Calculated properties

GaCuHf2 (No. 38) was studied in r2SCAN, where its interband ε2 (0.5 eV) equals 40, its interband ε2 (0.75 eV) equals 36, its interband ε2 (1 eV) equals 32, its interband ε2 (1.25 eV) equals 25, its interband ε2 (1.5 eV) equals 17 and its interband ε2 (2 eV) equals 12.
WPdBaO6 (No. 149) was studied in r2SCAN + spin-orbit coupling, where its valence spin splitting equals 130 meV and its conduction spin splitting equals 11 meV.
Within r2SCAN+rVV10, Rb3TlCe3Se8 (R-3m) is found to have a states at the Fermi level of 1.10 per eV per atom.
Within r2SCAN, Ni6CoTa (No. 123) is found to have a quadrupole coupling size (Co) of 40.5 MHz and a highest NQR line (Co) of 8.62 MHz.
Within r2SCAN, ZnCuTi4C2 (No. 187) is found to have a density of 5.38 g/cm³.
Within r2SCAN, NaLi2Mg2SbO6 (C2/m) is found to have an energy of formation of -2.31 eV/atom.
lithium niobate-type TiMgO3 was studied in r2SCAN, where its electron mass (in the ab plane) equals 2.9 m_e and its electron mass (along c) equals 2.4 m_e.
Y2C2F (C2/c) was studied in r2SCAN, where its interband ε2 (0.5 eV) equals 21, its interband ε2 (0.75 eV) equals 15, its interband ε2 (1 eV) equals 13, its interband ε2 (1.25 eV) equals 11, its interband ε2 (1.5 eV) equals 9.2 and its interband ε2 (2 eV) equals 5.9.